Formula; Symmetry; Case; Theory; Remark; Result
wurtzite GaN; P63mc; B on Ga's site next to a vacancy of Ga, charge -3, atom: N with 3 Ga at 1.84 to 1.85 Å, 2.1 Å from the defect; r²SCAN; -; "ground-state q_Bader(N) -1.58 e; change in N Bader charge relative to the perfect crystal 0.03 e"
clean (001)-oriented C54 TiSi2 surface; -; N atom (bonded to 3 C, and to Ti of the surface) of intact adsorbed NMe3, coverage 0.64 per nm²; r2SCAN on r2SCAN+rVV10 geometries; "the thin slab distorts; the surface is metastable, as it has a lower form"; "ground-state partial charge on N from Bader analysis -1.16 e; Bader atomic charge q(N) in the core-hole final state, hole charge counted -1.14 e; core-hole-induced increase in the adsorbate's Bader electron count (overestimates CT) 0.27"
α-cristobalite SiO2(101) with 4.9 single silanols per nm²; -; "N atom (in C9H17HfN2O3; bonded to 2 C and Hf; accepting an H bond from O; one of 2 alike) of the adsorbed product of the step O-Hf(C5H5)(NMe2)2* + O3 → O-Hf(C5H5)(NMe2)(NMeCH2-OOOH)* (earlier: HfCp(NMe2)3 binds at O-H and loses NMe2 as HNMe2), coverage 0.61 per nm²"; r2SCAN on r2SCAN+rVV10 geometries; the product may have lower forms; "ground-state partial charge on N from Bader analysis -1.29 e; Bader atomic charge q(N) in the core-hole final state, hole charge counted -1.21 e; core-hole-induced increase in the adsorbate's Bader electron count (overestimates CT) 0.15; difference between the highest and lowest initial-state N 1s shifts of like atoms 0.07 eV"
clean Ir(111); -; N atom (bonded to N) of intact adsorbed N2, coverage 0.98 per nm²; r2SCAN on r2SCAN+rVV10 geometries; -; "ground-state partial charge on N from Bader analysis 0.35 e; Bader atomic charge q(N) in the core-hole final state, hole charge counted -0.57 e; core-hole-induced increase in the adsorbate's Bader electron count (overestimates CT) 0.96"
clean Rh(111); -; "N atom (bonded to 2 C and Ta; one of 2 alike) of intact adsorbed Ta(NMe2)5, coverage 1.01 per nm²"; r2SCAN on r2SCAN+rVV10 geometries; at best metastable, as a reacted form is lower; "ground-state partial charge on N from Bader analysis -1.23 e; difference between the highest and lowest initial-state N 1s shifts of like atoms 0.21 eV"
gaseous nitric acid (HNO3); -; N atom (bonded to 3 O), isolated molecule; r2SCAN on r2SCAN+rVV10 geometries; -; "ground-state partial charge on N from Bader analysis 0.89 e; Bader atomic charge q(N) in the core-hole final state, hole charge counted 0.31 e"
β-trisilicon tetranitride; No. 176; Al dopant on a Si site (AlSi), charge -1; r²SCAN; -; Bader charge on a single N atom at 3.4 Å from the defect centre -2.31 e
monoclinic hafnium(IV) oxide; No. 14; N interstitial adjacent to the N interstitial (N_i–N_i), charge 0, atom: N with 1 N at 1.14 Å and 5 Hf at 2.33 to 2.91 Å, part of the defect; r²SCAN; -; ground-state q_Bader(N) -0.23 e
Ru(0001), with a full layer of H in fcc hollows; -; "N atom (bonded to 2 C and Hf; N-C 1.45 Å, N-Hf 2.14 Å) of intact adsorbed Hf(NMe2)4, coverage 0.99 per nm²"; r2SCAN on r2SCAN+rVV10 geometries; "partly dissociated, with a bond stretched by over 18%; a bond of the surface opens"; "ground-state partial charge on N from Bader analysis -1.23 e; Bader atomic charge q(N) in the core-hole final state, hole charge counted -1.19 e; core-hole-induced increase in the adsorbate's Bader electron count (overestimates CT) 0.56"
indium monophosphide; No. 216; N on P's site at the intrinsic stacking fault on (111), charge 0; r2SCAN (VASP); -; "QTAIM charge of N in the site adjacent to the fault plane -1.3 e; closest nitrogen–indium contact at the position nearest the plane of the fault 2.266 Å; off-center displacement of N at the site closest to the fault plane 0.00 Å; net atomic charge of N from Bader analysis, far from the fault -1.3 e; distance from N to its nearest In neighbor in the bulk-like region far from the fault 2.265 Å; off-center displacement of N far from the fault 0.00 Å"
w-aluminium nitride; -; Ge dopant on an Al site adjacent to interstitial N (Ge_Al–N_i), charge -2; r²SCAN; -; "average Bader charge of 3 N atoms 3.1 Å from the defect center -2.39 e; Bader charge on a single Al atom at 3.5 Å from the defect centre 2.40 e; Bader charge on a single N atom at 3.6 Å from the defect centre -2.41 e; Bader charge on a single Al atom at 3.6 Å from the defect centre 2.41 e; Bader charge on a single Al atom at 3.9 Å from the defect centre 2.41 e; average Bader charge of 2 N atoms 4.4 Å from the defect center -2.40 e"
gaseous (tert-butylimido)tris(diethylamido)tantalum (Ta(NtBu)(NEt2)3); -; N atom (bonded to C and Ta), isolated molecule; r2SCAN on r2SCAN+rVV10 geometries; -; "ground-state partial charge on N from Bader analysis -1.30 e; Bader atomic charge q(N) in the core-hole final state, hole charge counted -1.15 e"
hydroxylated α-Al2O3(0001) surface with 15.3 bridging OH groups per nm²; -; "N atom (bonded to H, and to O of the surface; accepting 2 H bonds from O) of intact adsorbed NH, coverage 0.73 per nm²"; r2SCAN on r2SCAN+rVV10 geometries; "at best metastable, as a reacted form is lower; less sure, as electrons probably drifted into a level that the hole pulls down"; "Bader atomic charge q(N) in the core-hole final state, hole charge counted -0.64 e; core-hole-induced increase in the adsorbate's Bader electron count (overestimates CT) 0.59"
scandium trialuminide; No. 221; N interstitial (N_i), most stable site, N next to 4 Al and 2 Sc; r²SCAN; -; "QTAIM atomic charge q(N) -2.63 e; volume of the N atom's Bader basin 15.0 Å^3"
hydroxylated bixbyite In2O3(111), with 3.4 bridging OH per nm²; -; "N atom (in C6H18HfN3; bonded to 2 C and Hf; accepting an H bond from O; one of 3 alike) of the adsorbed product of the step O-H* + Hf(NMe2)4 → O-Hf(NMe2)3* + HNMe2, coverage 0.56 per nm²"; r2SCAN on r2SCAN+rVV10 geometries; the product may have lower forms; "ground-state partial charge on N from Bader analysis -1.29 e; Bader atomic charge q(N) in the core-hole final state, hole charge counted -1.21 e; core-hole-induced increase in the adsorbate's Bader electron count (overestimates CT) 0.19; difference between the highest and lowest initial-state N 1s shifts of like atoms 0.12 eV"
O/TiN(111) (1 ML in bulk-continuation N sites, 1/3 of the O present as OH); -; "N atom (in C8H27MoN4; bonded to 2 C and Mo) of reacted Mo(NMe2)4 (turned into C8H27MoN4 (with H3 from the slab, on O)), coverage 1.08 per nm²"; r2SCAN on r2SCAN+rVV10 geometries; "an idealized termination; other products may be lower; the hole is probably overscreened in this small cell; a charge-transfer final state, so the main line may lie higher"; "Bader atomic charge q(N) in the core-hole final state, hole charge counted -1.14 e; core-hole-induced increase in the adsorbate's Bader electron count (overestimates CT) 0.87"
gaseous ethylmethylamine (HNEtMe); -; N atom (bonded to H and 2 C), isolated molecule; r2SCAN on r2SCAN+rVV10 geometries; -; "ground-state partial charge on N from Bader analysis -1.15 e; Bader atomic charge q(N) in the core-hole final state, hole charge counted -1.12 e"
4H-SiC; P63mc; interstitial H next to interstitial N, 4H polytype, charge 0, on the C site with 4 Si at 1.88 to 1.90 Å, atom: N with 1 C at 1.41 Å and 2 Si at 1.69 to 1.70 Å, part of the defect; r²SCAN; -; ground-state q_Bader(N) -1.96 e
hexagonal boron nitride; -; Al dopant on a B site (AlB), at the measured lattice, charge 0, atom: N with 2 B at 1.41 Å and 1 Al at 1.75 Å, 1.7 Å from the defect; r²SCAN; -; "ground-state q_Bader(N) -2.25 e; change in N Bader charge relative to the perfect crystal -0.03 e"
aluminium; No. 225; interstitial N at the coherent twin boundary on (111); r2SCAN (VASP); -; "QTAIM charge of N at the energetically most favorable site in the fault -2.5 e; closest nitrogen–aluminum contact at the energetically preferred site inside the fault 1.851 Å; net atomic charge of N from Bader analysis, far from the fault -2.5 e; distance from N to its nearest Al neighbor in the bulk-like region far from the fault 1.849 Å; V_rel (far from the fault) 11.6 Å^3"
adsorbate-free (111) surface of CoSi2 with Si/Co/Si as its top three atomic layers; -; N atom (bonded to 2 H and C, and to Si of the surface) of intact adsorbed aniline, coverage 0.91 per nm²; r2SCAN on r2SCAN+rVV10 geometries; -; "ground-state partial charge on N from Bader analysis -1.39 e; Bader atomic charge q(N) in the core-hole final state, hole charge counted -1.38 e; core-hole-induced increase in the adsorbate's Bader electron count (overestimates CT) 0.37"
clean surface of InGaZnO4 in the amorphous phase; -; "N atom (in H8NSi3; bonded to 3 Si, and to Zn of the surface) of reacted trisilylamine (split into H8NSi3 (on O and Zn) and H (on Ga)), coverage 0.86 per nm²"; r2SCAN on r2SCAN+rVV10 geometries; "one small patch, and a learned potential made the glass; other products may be lower"; "ground-state partial charge on N from Bader analysis -2.25 e; Bader atomic charge q(N) in the core-hole final state, hole charge counted -1.73 e; core-hole-induced increase in the adsorbate's Bader electron count (overestimates CT) 0.21"